DFT results

1. TiIr5P in P4/mmm: DFT (r2SCAN) mass density 17.21 g/cm^3, mean distance to the closest neighbouring atom 2.492 Å, cell length a 3.902 Å, lattice parameter c 6.590 Å, avg. 1NN shell distance (Ir site) 2.600 Å
2. In4ZnP4S in R3m: TASK theoretical band gap 1.72 eV
3. B19 TiPt in Pmma, +2% biaxial strain in the (001) plane, other dimensions held: MACE-MPA-0 (machine-learned potential) lowest q = 0 optical phonon frequency ν_opt (minus sign if imaginary) 58.71 cm^-1
4. ZrTi2S2Se4 in C2: HISS theoretical minimum vertical band gap 1.542 eV
5. Al2InAs3 in Imm2: PET-OMat-S+D3(BJ) (machine-learned potential) average κ_L at 300 K 21.57 W/(m·K), direction-averaged lattice contribution to the thermal conductivity at 300 K with every element isotopically pure 21.60 W/(m·K)
6. AgNO3 (silver nitrate) in R3c: DFT (PBEsol) (remark: without LO-TO splitting) highest Γ-point phonon frequency 1308 cm^-1
7. Al2Ti3La3C2 in Fmmm: DFT (PBEsol) volume per atom 20.2 Å³ per atom
8. AgPd5Te in P4/mmm: GAM E_form -0.16 eV atom⁻¹
9. In2Pt2Ba in I4/mmm: optPBE-vdW volume per atom 25.2 Å³ per atom
10. AlIn4N5 in R3m: SCAN theoretical minimum vertical band gap 0.247 eV
11. Sc2CaSnO6 in R3: LAK (remark: doubtful) harmonic mean of the directional hole effective masses 2.995 m₀
12. Sn2AlMgBa in I-4m2, shear strain of +1.5% between the [001] and [100] directions: DFT (PBEsol) theoretical band gap 0.00 eV
13. trigonal selenium, +0.8% equibiaxial strain in (11-20): r²SCAN+rVV10 E(ε) − E(0) 0.580 meV atom⁻¹, average in-plane stress (tensile positive) 0.462 GPa
14. CuPt in Pmma: DFT (r2SCAN) volume per atom 13.5 Å³ per atom
15. NbTlO4 in P2/c: DFT (r2SCAN) mean Tl-site bond distance (CN = 6) 2.265 Å
16. ZnCd2CaTe4 in R3m: PET-MAD-S 1.6 (machine-learned potential) (remark: doubtful: the cell is unstable against strain in DFT) K_0 36 GPa
17. NiAs-type CuSn: WC mean density of states in a window of roughly ±0.2 eV centred on E_F 0.333 states/eV per atom, average v_F 11.54 10⁵ m/s
18. CaV2O6 (calcium metavanadate) in C2/m: DFT (PBEsol) volume per atom 14.6 Å³ per atom
19. BiCuSrTe3 in P21/m: SCAN0 theoretical band gap 2.04 eV
20. In2Ga2As2PSb in P2: SevenNet-l3i5 (machine-learned potential) E_form -0.25 eV atom⁻¹
21. Mg2Zn2STe3 in Cm: DFT (r2SCAN) cell length a 14.39 Å, b 4.294 Å, lattice parameter c 7.459 Å, mass density 4.354 g/cm^3, mean distance to the closest neighbouring atom 2.544 Å, lattice angle β of the conventional cell 100.6 deg
22. GeSe2O8 in C2/m: r²SCAN+D3(BJ) theoretical band gap 3.48 eV
23. HgMg2O3 in I4/mmm: PET-OMAD-S (machine-learned potential) lowest q = 0 optical phonon frequency ν_opt (minus sign if imaginary) -42.72 cm^-1
24. MgIr2Sn2 in P-3m1, -1.5% biaxial strain in the (11-20) plane: DFT (r2SCAN) lowest q = 0 optical phonon frequency ν_opt (minus sign if imaginary) 75.11 cm^-1